Task: estimate the rev-vdW-DF2 result for the surface reaction CF<sub>2</sub>C(O)CC(CF<sub>3</sub>)O_ads → CF<sub>3</sub>C(O)CCO_ads + CF<sub>2</sub>_ads over Ir(211) (remark: this method missed its lab check).
Answer: activation energy from the adsorbed reactant 0.63 eV

Q: What does RPBE//rev-vdW-DF2 give for the reaction CCHCHCCHC* → CHCCHCHC* + C* on Rh(111) precovered with 4.0 CO per nm² (1.01 nm² surface supercell)?
A: The activation energy from the adsorbed reactant is 1.24 eV, the reverse barrier referenced to the products adsorbed separately is 1.15 eV and the change in apparent activation energy relative to the clean surface, both measured from the gas phase is 0.26 eV.

Task: estimate the RPBE//rev-vdW-DF2 result for the reaction Ti(N(CH3)2)2NCl* → Ti(N(CH3)2)2Cl* + N* on N/Ti-terminated TiN(100).
Answer: activation energy from the adsorbed reactant 2.94 eV

Task: estimate the r²SCAN+rVV10//rev-vdW-DF2 result for AlHBr<sub>2</sub>(ads) → AlBr<sub>2</sub>(ads) + H(ads) on the Mo(110) surface (remark: the same calculation in rev-vdW-DF2 missed its lab check).
Answer: activation energy from the adsorbed reactant 0.10 eV and E<sub>a</sub>,app (from the gas-phase reactant) -3.13 eV

Task: estimate the RPBE//rev-vdW-DF2 result for the reaction MoCp2(NH)* → MoCp2* + NH* on Mo/N-terminated β-Mo2N(001) (remark: the program warned about an electronic state; the barrier may be far too high, as the path may not begin at the reactant's lowest pose).
Answer: activation energy from the adsorbed reactant 0.80 eV

Task: estimate the r²SCAN+rVV10//rev-vdW-DF2 result for the reaction H2* → 2 H* on Al-terminated γ-TiAl(110) (remark: the same calculation in rev-vdW-DF2 missed its lab check; a lower path, on which other bonds change too, may exist; the slab's lower magnetic state isn't used).
Answer: activation energy from the adsorbed reactant 0.87 eV and E<sub>a</sub>,app (from the gas-phase reactant) 0.83 eV

Task: estimate the RPBE//rev-vdW-DF2 result for the reaction CHC(O)CHCO* → CC(O)CHCO* + H* on Ru(10-11).
Answer: activation energy from the adsorbed reactant 0.58 eV

Task: estimate the RPBE//rev-vdW-DF2 result for the reaction CH2OH* → HCHO* + H* on Si-terminated NbSi2(10-12).
Answer: activation energy from the adsorbed reactant 0.87 eV

Q: What does r²SCAN+rVV10//rev-vdW-DF2 give for the surface reaction CHNH_ads → CH_ads + NH_ads on Al<sub>3</sub>Ta(110), Al termination (remark: the same calculation in rev-vdW-DF2 missed its lab check)?
A: The activation energy from the adsorbed reactant is 0.84 eV.

Q: What does optB88-vdW//rev-vdW-DF2 give for the reaction Rh(CH<sub>2</sub>CHCH)* → Rh* + CH<sub>2</sub>CHCH* on Al/Rh-terminated RhAl(110) (remark: the same calculation in rev-vdW-DF2 missed its lab check)?
A: The activation energy from the adsorbed reactant is 0.87 eV.

Task: estimate the rev-vdW-DF2 result for the CH<sub>2</sub>CHCHC_ads → CHCHCHC_ads + H_ads step on the Ru/Si-terminated surface of CsCl-type RuSi(110) (remark: this method missed its lab check).
Answer: activation energy from the adsorbed reactant 0.85 eV

Q: What does RPBE//rev-vdW-DF2 give for the fragmentation of surface-bound SiIN(CH<sub>3</sub>)<sub>2</sub> into surface-bound N(CH<sub>3</sub>)<sub>2</sub> and SiI on the silicon-terminated (10-11) face of MoSi<sub>2</sub> in its hexagonal form?
A: The activation energy from the adsorbed reactant is 0.36 eV.

Q: What does r²SCAN+rVV10//rev-vdW-DF2 give for cleavage of hydrogen from surface-bound CHNH, with CNH and H both staying adsorbed, on θ-CuAl<sub>2</sub>(001) terminated by aluminum (remark: the same calculation in rev-vdW-DF2 missed its lab check)?
A: The activation energy from the adsorbed reactant is 1.69 eV.

Task: estimate the rev-vdW-DF2 result for the bond scission of adsorbed C<sub>2</sub>H<sub>5</sub> that gives CH<sub>3</sub>* and CH<sub>2</sub>* on Si-terminated C54-type TiSi<sub>2</sub>(111) (remark: this method missed its lab check).
Answer: activation energy from the adsorbed reactant 1.91 eV

Task: estimate the r²SCAN+rVV10//rev-vdW-DF2 result for the reaction SiFN(CH<sub>3</sub>)<sub>2</sub>* → N(CH<sub>3</sub>)<sub>2</sub>* + SiF* on Si-terminated IrSi(011) (axes b < a < c) (remark: the same calculation in rev-vdW-DF2 missed its lab check).
Answer: activation energy from the adsorbed reactant 0.88 eV

Q: What does RPBE//rev-vdW-DF2 give for the dissociation of adsorbed CH<sub>4</sub> into adsorbed CH<sub>3</sub> and H on the Ni/Si-terminated NiSi(111) surface?
A: The activation energy from the adsorbed reactant is 1.43 eV and the E<sub>a</sub>,app (from the gas-phase reactant) is 1.50 eV.